Calculated properties

TaSn<sub>4</sub>S<sub>6</sub>Se<sub>4</sub> [P3m1] was studied in vdW-DF-cx (remark: doubtful: it includes the strain energy of another functional's geometry), where its formation enthalpy equals -0.57 eV atom⁻¹.
chalcopyrite silver gallium telluride (under biaxial strain of +1.5% in the (001) plane, other dimensions fixed) was studied in r²SCAN, where its effective mass of electrons equals 0.07 m0.
Within BEEF-vdW, Fe<sub>2</sub>Pt<sub>2</sub>PdNi<sub>2</sub> [C2/m] (remark: doubtful: it includes the strain energy of another functional's geometry) is found to have a formation enthalpy of -0.09 eV atom⁻¹.
CdSnBi2 [Fm-3m] was studied in HSE, where its electronic DOS in a window of about ±0.2 eV centered on the Fermi energy equals 0.501 states/eV per atom and its mean carrier speed at the Fermi energy equals 9.771 10⁵ m/s.
Within HSE, Al2TaC2 [Immm] (at 4.5 GPa) is found to have a volume per atom of 11.6 Å³ per atom.
Pb<sub>6</sub>CdSe<sub>7</sub> [I4/mmm] was studied in PET-OMat-S (machine-learned potential), where its formation enthalpy equals -0.54 eV atom⁻¹.
Fe<sub>2</sub>Co<sub>3</sub>Pt<sub>4</sub> [C2/m] was studied in EAM (force field), where its lowest optical phonon frequency at Γ (imaginary shown as negative) equals 66.07 cm-1.
Ru<sub>2</sub>Cu<sub>3</sub> [R-3m] was studied in r²SCAN, where its formation enthalpy equals 0.14 eV atom⁻¹.
Within HSE, dinickel boride (Ni<sub>2</sub>B) [I4/mcm] (ε_[001] = +1%, uniaxial) is found to have a calculated band gap of 0.00 eV. In experiments on unstrained Ni2B (I4/mcm), the band gap is 0 eV (metallic, no gap).
Within GFN1-xTB (tight binding), B<sub>6</sub>NP<sub>4</sub>As [P3m1] (remark: doubtful: the gap is so narrow that the bands may be crossed or inverted) is found to have a calculated band gap of 0.02 eV.
Within PET-OMat-S (machine-learned potential), Hf<sub>4</sub>TaNbSe<sub>6</sub>Te<sub>6</sub> [P1] (remark: doubtful: it includes the strain energy of another functional's geometry) is found to have a formation enthalpy of -0.89 eV atom⁻¹.
VIr<sub>4</sub>Pd<sub>3</sub> [I4/mmm] (cell parameters taken from VIr<sub>4</sub>Ni<sub>3</sub>) was studied in LDA, where its electronic DOS in a window of about ±0.2 eV centered on the Fermi energy equals 0.780 states/eV per atom.